HgNO3I (Pnma) by RS-DDH => calculated width of the largest electronic gap close to EF 4.577 eV, calculated energy gap between occupied and unoccupied states 4.577 eV
La2NiGeO6 (C2/m), neutral nickel on the lanthanum site, 30 atoms per supercell by hybrid DFT (HSE06) (remark: not the ground state) => calculated width of the largest electronic gap close to EF 2.099 eV, calculated energy gap between occupied and unoccupied states 2.099 eV, total magnetic moment per cell 7 μ_B, maximum local spin moment 1.734 μ_B